r²SCAN+rVV10 gives HfMoTiO9 (space group #99) a near-Fermi-level density of states (DOS, window half-width ≈ 0.4 eV) of 0.381 states/eV per atom, a spin polarization near the Fermi level of -90.51 % and a maximum spin magnetic moment on a single atom of 0.841 Bohr magnetons.
vdW-DF3-opt2 predicts that Au2GeSe3 (space group Cm) has a near-Fermi-level density of states (DOS, window half-width ≈ 0.4 eV) of 0.365 states/eV per atom.
BLYP predicts that TaNiPt (space group C2/m) (at 3 GPa) (remark: doubtful: the average over energy may be far from the value at the Fermi level itself, and can even change the other way) has a near-Fermi-level density of states (DOS, window half-width ≈ 0.4 eV) of 0.495 states/eV per atom.
mBEEF predicts that Ga6Mn (space group #63) has a near-Fermi-level density of states (DOS, window half-width ≈ 0.4 eV) of 0.316 states/eV per atom.